According to DD-RSH-CAM, interstitial Ru in wurtzite AlN (space group P63mc) (remark: a lower state may be missing; less sure for a partly filled d or f shell; this method missed its lab check) has a (+3/+2) defect level above the top of the valence band of 0.94 eV, a (+3/+2) defect level below the bottom of the conduction band of 5.46 eV, a (+2/+1) defect level above the top of the valence band of 3.89 eV, a (+2/+1) defect level below the bottom of the conduction band of 2.51 eV, a (+1/0) defect level above the top of the valence band of 4.32 eV and a donor ionization energy (+1/0) of 2.07 eV.
According to LDA, ZrO₂ (polar orthorhombic, Pca2_1) co-doped with Y on 6.25% and Sc on 6.25% of cation sites, with charge-compensating vacancies on 3.12% of the O sublattice (stress-free, one quasi-random Zr28Y2Sc2O62 cell, single domain, axis 1 the long one and 3 along the polarization as counted from fluorite) (remark: not checked against measurements; a more distorted form of the stress-free polar phase is lower) has a C44 of 66 GPa, a C55 of 64 GPa and a C66 of 95 GPa.
According to r²SCAN, S substituting for Cu at the coincidence interface of Al-terminated θ-CuAl2(001) with O-terminated α-quartz SiO2(0001) (substituting for Cu 1.2 Å from the interface plane, one solute atom per 1.08 nm², matched at 3:5 surface cells, rotated by 15°, SiO2 strained by 3.5% and -0.4%) (remark: not checked against measurements; an idealized interface, with no sites tried inside the SiO2; the partner has distorted; the solute relaxes over 1 Å off that site) has an E_seg vs. substitutional solute in bulk CuAl₂ (E_seg < 0: segregation favored) of -2.01 eV.
According to ωB97M-V//r2SCAN+rVV10, the reaction O-[C3H9Si]* + Hf(NO3)4 → O-Hf(NO3)3* + [C3H9Si]NO3 at a full inhibitor layer of (dimethylamino)trimethylsilane (bound by SiMe3(NMe2) + H* → SiC3H9* + C2H7N; 2.8 per nm²) on amorphous SiO2 with 4.1 OH per nm² (1.45 nm² cell) (remark: not checked against measurements; one patch of a glass that a learned potential made; the slab has a lower form) has an ETS relative to the separated reactants of 0.97 eV, an activation barrier from the adsorbed state of 1.76 eV, an energy change of reaction from isolated reactants to adsorbed products of 0.22 eV and a reaction energy from the separated reactants to the separated products of 0.08 eV.
At the rev-vdW-DF2 level, CH₃CH(CH₃)CH(CH₃)CH₃ on Ru(101̄5) shows a longest intra-adsorbate C-C bond length of 1.55 angstrom.
At the r²SCAN level, cleavage on the (01-12) plane of Al2O3 (space group R-3c) (corundum-type structure, cut between atomic planes 1.35 Å apart, with O outermost on both sides) (remark: on a k-mesh that may miss the band edges) shows a calculated bandgap at a rigid opening displacement of 0.15 Å of 7.04 eV, a calculated bandgap at a rigid opening displacement of 0.3 Å of 6.71 eV, a calculated bandgap at a rigid opening displacement of 0.41 Å of 6.37 eV, a calculated bandgap at a rigid opening displacement of 0.45 Å of 6.24 eV, a calculated bandgap at a rigid opening displacement of 0.6 Å of 5.75 eV and a calculated bandgap at a rigid opening displacement of 0.8 Å of 5.15 eV.
At the ωB97X-D3(BJ) level, the complex formed between MoCl₅ and SiH(NH₂)₃ in the gas phase before they react to yield MoHCl₄ and SiCl(NH₂)₃ (doublet; second reactant: a molecular model of a hydride on nitride; surface modeled: silicon nitride) shows a r(Mo–Cl) of the scissile bond of 2.29 angstrom, a Mayer bond index of the Mo-Cl bond that the reaction cleaves of 1.09, a r(Si–H) of the scissile bond of 1.47 angstrom, a Mayer bond index of the Si-H bond that the reaction cleaves of 0.98, a Mo–H separation for the bond created by the reaction of 3.74 angstrom and a molybdenum-hydrogen bond order from Mayer analysis for the bond that the reaction forms of 0.00.
At the LDA level, the polar Pca2₁ phase of Hf₀.₅Zr₀.₅O₂ with 6.25 cat.% Ti ((111) film at 0% biaxial strain, one quasi-random Hf15Zr15Ti2O64 cell, single domain, axis 1 the long one and 3 along the polarization as counted from fluorite) (remark: not checked against measurements) shows an effective d33 of a film clamped by its substrate, along the film normal of -1.27 pm/V.
At the a collision-limit estimate on r2SCAN-D4//PBE0-D3(BJ) level, the gas-phase reaction B(NMe2)2 → B(NMe2) + NMe2 (remark: not checked against measurements) shows an upper-bound log10 k(p→∞) at 200 °C, with k in s⁻¹ of -17.9, an upper-bound log10 k(p→∞) at 300 °C, with k in s⁻¹ of -11.5 and an upper-bound log10 k(p→∞) at 400 °C, with k in s⁻¹ of -7.0.
According to RPBE//rev-vdW-DF2, the reaction CH2CHCHC* → CHCHCHC* + H* on Mo(110) has an activation barrier relative to the adsorbed reactant of 0.35 eV.
According to r²SCAN, substitutional Ni on Al sites at the NiAl(110)/3C-SiC(111) interface (Si-terminated SiC) (one antisite atom per 1.16 nm², matched at 10:14 surface cells, rotated by 10.9°, SiC strained by 1.4% and -0.6%) (remark: this method missed its lab check; an idealized interface, with no sites tried inside the SiC; includes a transfer of charge that parted faces wouldn't have) has a Rice–Wang change in the work of separation per antisite atom on the SiC fracture surface (negative if embrittling) of 2.04 eV and a change in W_sep per unit area, antisite on the SiC side after fracture of 0.28 J/m^2.
According to transition-state theory on r2SCAN+rVV10 (no better than guessing on published processes), the initial uptake of SnCl4 with no inhibitor on (2×1)-reconstructed Si(100) with each dimer atom capped by a single Cl compared with amorphous SiO₂ bearing 4.1 OH/nm² (precursor at 10 Pa) (remark: this method missed its lab check on sticking probabilities; first steps on ideal surfaces, not a film's selectivity; one patch of a glass that a learned potential made; the limits are for a further step that takes 1 s or no time; the slab has a lower form; this approach missed its lab check on selectivity; uptake on Cl-terminated Si may be too low; uptake on SiO2 may be too low) has a decadic logarithm of the rate of uptake on Cl-terminated Si normalised to that on SiO₂ (lower bound, 250 °C) of -25.7, a decadic logarithm of the rate of uptake on Cl-terminated Si normalised to that on SiO₂ (lower bound, 400 °C) of -22.7, a decadic logarithm of the rate of uptake on Cl-terminated Si normalised to that on SiO₂ (lower bound, 550 °C) of -20.7, an upper limit of the log10 uptake rate ratio, Cl-terminated Si vs. SiO₂, at 250 °C of -19.2, an upper limit of the log10 uptake rate ratio, Cl-terminated Si vs. SiO₂, at 400 °C of -14.7 and an upper limit of the log10 uptake rate ratio, Cl-terminated Si vs. SiO₂, at 550 °C of -11.8.
According to r2SCAN + dilute-defect thermodynamics, a missing copper atom in Cu₃Al (space group #59) (the 2b Cu site, with the a axis shorter than b) (remark: not checked against measurements) has an effective defect formation energy in the stoichiometric compound at low temperature of 1.00 eV.
At the rev-vdW-DF2 level, substitutional Ge at the B site with an adjacent H adatom in a freestanding h-BN monolayer (remark: depends on the cell's size; not checked against measurements) shows a formation energy when neutral (from diamond-structure Ge, H2 gas and α-B) of 3.55 eV.
According to r2SCAN ΔSCF on r2SCAN+rVV10 geometries, a C atom (bonded to 2 H and C, and to Zn of the surface) of intact adsorbed GaEt3 on clean surface of InGaZnO₄ in the amorphous phase (coverage 0.86 per nm²) (remark: not checked against measurements; one small patch, and a learned potential made the glass; partly dissociated, with a bond stretched by over 18%; at best metastable, as a reacted form is lower) has a core-level C 1s binding-energy shift (relative to C bonded to 2 H, C and Ga in gaseous GaEt3) of 0.50 eV, an initial-state part of the C 1s shift (relative to C bonded to 2 H, C and Ga in gaseous GaEt3) of 1.85 eV and a final-state (screening) part of the C 1s shift (relative to C bonded to 2 H, C and Ga in gaseous GaEt3) of -1.35 eV.
According to PBE0-D3(BJ)/SMD//B3LYP-D4 with no outer waters, the complexation equilibrium [Cd(H₂O)₇]²⁺ + C₆H₄O₂²⁻ ⇌ [Cd(C₆H₄O₂)(H₂O)₃] + 4 H₂O in water (ligand, in any protonation state: catecholate) (remark: the same calculation in ωB97M-V/SMD missed its lab check; the method's mean absolute error on like measurements is 8.8 log units) has a common logarithm of the equilibrium binding constant at 25 °C of 23.4.